Simulation summary

MgTe (Fm-3m), (110) surface, 16.7 Å film by r2SCAN meta-GGA → E_vac − E_VBM 4.94 eV